Computed values

In experiments on the (110) surface of GaAs (F-43m), the surface energy is 0.86 J/m² (zinc-blende, (110) face). When a (110) slab of gallium arsenide (GaAs) (8.0 Å film) is calculated with r²SCAN, the surface formation energy is 0.71 J m-2. When the (0001) surface of Co3Ga in P63/mmc (8.1 Å film) is calculated with SevenNet-l3i5 (machine-learned potential), the surface formation energy is 1.75 J m-2. When Cd2 Hg1 S2 Te1 (11-20) in P3m1, #156 (4.3 Å film) is calculated with PW91 (remark: doubtful: it includes the strain energy of another functional's geometry), the surface formation energy is 0.15 J m-2. When C49 titanium disilicide (001) (8.9 Å film) is calculated with SevenNet-0 (machine-learned potential), the surface formation energy is 1.35 J m-2. We ran PBE on Fe1 Ni1 (10-10) in R-3m, #166 (5.1 Å film) and found that its surface formation energy is 2.23 J m-2. When the (100) surface of YSc2InN4 in I4/mmm (9.3 Å film) is calculated with PBEsol, the surface formation energy is 1.02 J m-2. When La2 O6 S1 (001) in C2/c, #15 (16.1 Å film) is calculated with LDA (remark: doubtful: it includes the strain energy of another functional's geometry), the surface formation energy is 0.97 J m-2. When In1 O4 Sc1 Zn1 (11-20) in R3m, #160 (5.1 Å film) is calculated with PW91 (remark: doubtful: it includes the strain energy of another functional's geometry), the surface formation energy is 1.18 J m-2. In experiments on Ag (Fm-3m), the mean surface energy is 1.14 J/m². When a (001) slab of silver (Ag) (18.2 Å film) is calculated with PET-OMAD-S (machine-learned potential), the surface formation energy is 1.16 J m-2. We ran PET-OMat-S (machine-learned potential) on ordered Zr0.5Ti0.5Si (100) in Pmn2_1, #31 (3.7 Å film) and found that its surface formation energy is 1.85 J m-2. We ran optB88-vdW on hcp rhodium (10-11) in P6_3/mmc, #194 (8.2 Å film) (remark: doubtful: it includes the strain energy of another functional's geometry) and found that its surface formation energy is 2.35 J m-2. We ran r²SCAN on ordered In0.5Al0.5P0.5Sb0.5 (11-20) in R3m, #160 (10.7 Å film) and found that its surface formation energy is 0.64 J m-2.